{"formula": "amorphous SiO2 surface with 1.4 free OH/nm²", "case": "etch step (*O)2SiF2 + HF(g) + NH3(g) → (*O)SiF3 + *OH + NH3(g) (HF breaking the Si-O back bond, with NH3 as the proton's relay; once the site has reacted with 1 HF), central Si with r(Si–F) = 1.58, 1.58 Å and r(Si–O) = 1.59, 1.61 Å before reaction, scissile bond 1.59 Å, A_cell = 1.45 nm²", "xc": "r²SCAN+rVV10", "remark": "one patch of a glass that a learned potential made; one site of one small amorphous model; the surface is metastable, as it has a lower form", "HOMO level of the slab before the etch step (E_vac = 0) [eV]": -8.19, "lowest unoccupied level of the slab relative to the vacuum level before reaction [eV]": -2.19}
{"formula": "fluorine-passivated Ge(100)-2×1 surface with one fluorine atom on each dimer atom", "case": "etch step (*Ge)2(*GeF)GeF + H2O(g) + H2O(g) → (*Ge)2(*GeF)Ge(OH) + HF(g) + H2O(g) (H2O replacing F, with a second H2O as the proton's relay), cell area 1.28 nm²", "xc": "r²SCAN+rVV10", "remark": "its k-points omit Γ, so the gap may be too wide", "HOMO level of the slab before the etch step (E_vac = 0) [eV]": -7.30, "lowest unoccupied level of the slab relative to the vacuum level before reaction [eV]": -5.94, "position of the slab's highest occupied electronic level after the step and loss of any gaseous product (vacuum level set to zero) [eV]": -6.91, "vacuum-referenced energy of the slab's lowest unoccupied state after reaction and desorption of any volatile product [eV]": -5.56}